Computed values

- WVS2Te2 (P-6m2, #187): PBE+D3(BJ) lattice constant a 3.268 Å, lattice constant c 13.07 Å
- Ag8OF3 (P-3m1, #164): BLYP formation energy -0.7 eV/atom
- WMoAl10 (P312): r2SCAN (remark: doubtful: it includes the strain energy of another functional's geometry) formation energy -0.2 eV/atom
- Ga4As3P (P-43m): PBE volume 23 Å³/atom
- erlichmanite (OsS2), (001) facet, 11.3 Å thin film: LDA ionization energy 5.2 eV
- Si2CGe (R3m, #160), neutral Li at an interstitial site, supercell size: 32 atoms, reference: pure elements: PBEsol (remark: doubtful: it includes the strain energy of another functional's geometry) formation energy 1.2 eV
- PbGeCl4 (Pmn21): RPBE calculated band gap 2.9 eV
- W2TeSSe2 (Pm, #6): LDA (remark: doubtful: it includes the strain energy of another functional's geometry) formation energy -0.5 eV/atom
- Pt2Ga3, (0001)-oriented film, thickness ~10 Å, In replacing the outermost Ga atoms: WC density of states within about 0.2 eV of the Fermi level 0.346 states/eV per atom
- TiNbRu4Al2 (R-3m, #166), neutral Ti-on-Nb antisite, supercell size: 32 atoms, reference: pure elements: rev-vdW-DF2 (remark: doubtful: it includes the strain energy of another functional's geometry) formation energy -0.4 eV
- Au (Fm-3m, #225): r2SCAN bulk modulus 154 GPa; vs experiment: bulk modulus = 166 GPa (approximate)
- HfSn2S5Se (Cm, #8), 2D sheet, 2 monolayers: HSE06@PBE ionization energy 6.7 eV